Simulation summary

AgAuI₂ (112̄0) surface in R3m, film thickness 4.6 Å / PBE0@PBE / ionization potential 5.94 eV
WSeTe in P63mc, sheet, 1 layer / r2SCAN meta-GGA (remark: doubtful) / ionization potential 4.71 eV
ordered Hf₀.₅Ti₀.₅O₂ (1 0 0) surface in I4̄m2, film thickness 3.9 Å / HSE06 hybrid DFT / ionization potential 8.32 eV
Si₂GeN₄ (0 1 0) surface in P2₁/m, film thickness 7.5 Å / PBE+D3 / ionization potential 5.84 eV
ZrTiO4 in P21, (001) surface, 15.4 Å film / vdW-DF-C09 / ionization potential 4.13 eV
orthorhombic tridymite (SiO2) in C2221, (110) surface, 13.2 Å film / HSE06@PBE / ionization potential 7.89 eV [expt.: SiO2 (amorphous): ionisation energy = 9.4 eV]
HfSSe, nanosheet / GGA-PBE / ionization potential 5.63 eV
TiHf₂S₆ in C2/m, nanosheet, 2 ML / rev-vdW-DF2 / ionization potential 6.32 eV